Simulation summary

Calculations on CH3CHCH2 on the (110) surface of molybdenum with r2SCAN+rVV10//rev-vdW-DF2 (remark: the same calculation in rev-vdW-DF2 missed its lab check on binding energies) yield a harmonic free energy of adsorption at 10 Pa and 200 °C of -0.70 eV, a harmonic free energy of adsorption at 10 Pa and 300 °C of -0.43 eV and a harmonic free energy of adsorption at 10 Pa and 400 °C of -0.16 eV.